First-principles data

crystal & space group & system & method & remark & result \\
\hline
Cs2Sr2PAs & P4mm & -0.75% biaxial strain in the (001) plane & PET-OMAD-S (machine-learned potential) & - & volume 38 Å³ per atom \\
MgCu3S2Se2 & R3m & - & r2SCAN & - & formation energy -0.5 eV per atom \\
HfTiNbSn & P4mm, No. 99 & - & PBEsol & - & density of states within about 0.2 eV of the Fermi level 0.710 states/eV per atom; mean Fermi velocity 3.728 10⁵ m/s; shear modulus (Hill average) 54.08 GPa; Young's modulus (Hill average) 142.4 GPa; elastic constant C11 175.6 GPa; elastic constant C12 117.1 GPa \\
plutonium(III) oxysulfide & P$\bar{3}$m1, No. 164 & - & HSE06 & - & largest spin moment on one atom 4.302 μB \\
FeCo$_3$Pd$_3$ & Imm2, No. 44 & at 12 GPa & r2SCAN & doubtful: the cell's symmetry or starting geometry may have kept it from a lower structure & magnetic moment 1.4 μB per atom \\
Ca$_2$Al$_2$Te$_5$ & P$\bar{3}$m1, No. 164 & -1.6% biaxial strain in the (0001) plane & PET-OMAD-S+D3(BJ) (machine-learned potential) & - & volume 30 Å³ per atom \\
Sn$_3$Ge$_2$Pb$_7$ & P3m1, No. 156 & - & r2SCAN & - & density 7.303 g/cm³; mean distance to the nearest neighbour 2.828 Å; lattice constant a 4.689 Å; lattice constant c 23.30 Å; mean distance from the Pb site to its 4 nearest neighbours 2.913 Å \\
AgInZnSiTe4 & I-4 & - & PET-MAD-S 1.6 (machine-learned potential) & - & volume 33 Å³ per atom \\
Cd$_2$Hg$_2$STe$_3$ & P3m1, No. 156 & -0.5% biaxial strain in the (0001) plane & PBE0-1/3+SOC & - & calculated smallest direct gap 1.034 eV; energy relative to the unstrained cell 0.400 meV/atom; mean in-plane stress, positive in tension -0.399 GPa \\
TiPd & P4/nmm & - & r2SCAN & - & formation energy -0.5 eV per atom \\
ZnSnCl$_6$ & R$\bar{3}$, No. 148 & +3% biaxial strain in the (0001) plane & PBEsol & - & volume 24 Å³ per atom \\
YRu$_2$GeC & Cmcm, No. 63 & - & HSE06 & - & formation energy -0.6 eV per atom \\